Computed values

crystal & space group & system & method & remark & calculated direct gap E$_{g}$,dir [eV] \\
\hline
triclinic Be$_{2}$H$_{3}$BO$_{5}$ & P1 & two-dimensional (2D) nanosheet, 1-layer slab & GW (G0W0@r²SCAN) & doubtful & 7.149 \\
orthorhombic SrO$_{4}$Cl$_{2}$ & Ccce & - & HSEsol & - & 4.329 \\